Calculated properties

## Si (space group Fd3̄m, No. 227), Lomer edge dislocation with an Be interstitial, Burgers vector 1/2⟨110⟩, line along ⟨110⟩, glide plane (001), core structure: 5/7 ring, one defect per 15.4 Å of line
DFT-r2SCAN results
remark: not checked against measurements; the crystal between the cell's cores is strongly sheared
ε(+2/+1) − E_VBM in the bulk: 0.14 eV
ε(+1/0) − E_VBM in the bulk: 0.55 eV

## InP (space group F4̄3m, No. 216), Fe_In at the P core of the 30° Shockley partial dislocation, Burgers vector 1/6⟨112⟩, line along ⟨110⟩, glide plane (111), core structure: glide set, with its core atoms paired along the line, one defect per 16.7 Å of line
DFT-r2SCAN results
remark: not checked against measurements; includes the potential of a charged line, which depends on the cell
charge transition level ε(0/-1) at the dislocation core, relative to the bulk VBM: 0.57 eV

## GaSb (space group F-43m), S on Sb's site at the Sb core of the 90° Shockley partial, Burgers vector 1/6⟨112⟩, line along ⟨110⟩, glide plane (111), core structure: glide set, with the double-period reconstruction, one defect per 17.3 Å of line
DFT-r2SCAN results
remark: not checked against measurements; includes the potential of a charged line, which depends on the cell
charge transition level ε(-1/-2) at the dislocation core, relative to the bulk VBM: 0.27 eV
charge transition level ε(-2/-3) at the dislocation core, relative to the bulk VBM: 0.30 eV

## SiC (space group P63mc), interstitial O at the C core of the basal 30° Shockley partial, 4H polytype, Burgers vector 1/3⟨1-100⟩, line along ⟨11-20⟩, glide plane (0001), core structure: glide set, with its core atoms paired along the line, one defect per 12.3 Å of line
DFT-r2SCAN results
remark: not checked against measurements
charge transition level ε(+2/+1) at the dislocation core, relative to the bulk VBM: 0.84 eV
charge transition level ε(+1/0) at the dislocation core, relative to the bulk VBM: 0.94 eV
charge transition level ε(0/-2) at the dislocation core, relative to the bulk VBM: 1.58 eV
ε(0/-2) − E_VBM in the bulk: 2.03 eV

## GaN (space group P63mc), Cd on Ga's site at the threading mixed (a+c) dislocation, Burgers vector 1/3⟨11-23⟩, line along [0001], glide plane (1-100), lowest core structure found, one defect per 10.4 Å of line
DFT-r2SCAN results
remark: not checked against measurements
charge transition level ε(0/-1) at the dislocation core, relative to the bulk VBM: 0.94 eV
ε(0/-1) − E_VBM in the bulk: 0.22 eV

## AlN (space group P6₃mc, No. 186), Mg interstitial at a perfect basal screw dislocation, Burgers vector 1/3⟨11-20⟩, line along ⟨11-20⟩, core structure: shuffle set, in the middle of a six-membered ring, one defect per 12.4 Å of line
HSE06 on r2SCAN geometries results
remark: not checked against measurements
ε(+2/0) − E_VBM in the bulk: 4.82 eV
ε(0/-2) − E_VBM in the bulk: 5.43 eV

## GaP (space group F4̄3m, No. 216), tellurium on the phosphorus sublattice at the P-core Lomer dislocation, Burgers vector 1/2⟨110⟩, line along ⟨110⟩, glide plane (001), core structure: 5/7 ring, one defect per 15.4 Å of line
HSE06 on r2SCAN geometries results
remark: not checked against measurements; includes the potential of a charged line, which depends on the cell; the crystal between the cell's cores is strongly sheared
charge transition level ε(+1/-1) at the dislocation core, relative to the bulk VBM: 1.34 eV

## GaAs (space group F4̄3m, No. 216), substitutional Au on the Ga site at a perfect screw dislocation, Burgers vector 1/2⟨110⟩, line along ⟨110⟩, core structure: glide set, reconstructed with a double period, one defect per 16.0 Å of line
HSE06 on r2SCAN geometries results
remark: not checked against measurements
ε(0/-1) − E_VBM in the bulk: 0.36 eV
ε(-1/-2) − E_VBM in the bulk: 0.70 eV